Computed values

When the potassium aluminum hydride K2AlH5 (P4/mmm) is calculated with LDA, the electron effective mass is 0.46 m₀.

We ran HSE on the cesium lithium sulfide CsLiS (R-3m) and found that its electron effective mass is 0.53 m₀.

When In3Ga2Al2As7 (I-4m2) is calculated with LDA (remark: doubtful: the gap is so narrow that the bands may be inverted), the electron effective mass is 0.03 m₀.

When K3TaSe3S (Cm) is calculated with HSEsol (remark: doubtful), the electron effective mass is 2.11 m₀.

We ran LDA on the silver bismuth oxide AgBi3O6 (P2/m) and found that its electron effective mass is 1.97 m₀.

We ran LDA on B5N4P (I-4) (remark: doubtful) and found that its electron effective mass is 0.36 m₀.

When InSeF (C2/m) is calculated with LDA, the electron effective mass is 0.19 m₀.

When YLu2F3Br6 (C2/m) is calculated with HSE06+D3(BJ), the electron effective mass is 0.64 m₀.